Simulation summary

Task: estimate the r²SCAN result for LaCo4Ru [P-6m2].
Answer: net moment 1.38 μB/atom

Task: estimate the HSE result for KNaBaMgI6 [Cc].
Answer: computed least direct gap 4.44 eV and computed band gap with spin-orbit coupling 4.24 eV

Q: What does r²SCAN give for CoNiPt2 [P4/mmm]?
A: The density is 15.95 g/cm³, the energy above competing phases is 6 meV/atom, the cohesive energy is 5.32 eV/atom and the states at Fermi level is 0.99 per eV per atom.

Task: estimate the DD-r²SCANH with spin-orbit coupling result for SrO [P6_3/mmc].
Answer: computed band gap 5.42 eV
In the lab, SrO (Fm-3m) shows a band gap of 5.8 eV.

Q: What does r²SCAN give for Ag2HfTiO5 [P-1]?
A: The density is 6.90 g/cm³, the energy above competing phases is 71 meV/atom and the cohesive energy is 5.80 eV/atom.

Task: estimate the r²SCAN result for Hf3WN6 [R3].
Answer: density 10.94 g/cm³, energy above competing phases 76 meV/atom and cohesive energy 6.98 eV/atom

Q: What does r²SCAN+rVV10 give for Cu4WSe5 [I4/mmm]?
A: The largest atomic moment is 0.86 μB, the magnetisation is 0.00 T, the size of the spin polarisation at Fermi level is 0.00 % and the lead of parallel spins over the best other order is -74 meV per magnetic atom.

Q: What does r²SCAN give for BaCu3PSe5 [P-1]?
A: The volume is 23.7 Å³/atom.

Q: What does r²SCAN give for MnPd7 [Fm-3m]?
A: The largest atomic moment is 4.27 μB, the magnetisation is 0.63 T, the size of the spin polarisation at Fermi level is 56 % and the lead of parallel spins over the best other order is 24 meV per magnetic atom.

Q: What does r²SCAN+U+rVV10 give for NiNbF8 [Cmmm]?
A: The energy of formation is -2.65 eV/atom.

Q: What does r²SCAN give for Ti6Al2N [I4/mmm]?
A: The density is 4.34 g/cm³, the energy above competing phases is 45 meV/atom, the cohesive energy is 5.14 eV/atom and the states at Fermi level is 0.87 per eV per atom.

Q: What does r²SCAN give for AuAl5Si4 [Amm2]?
A: The energy of formation is -0.09 eV/atom.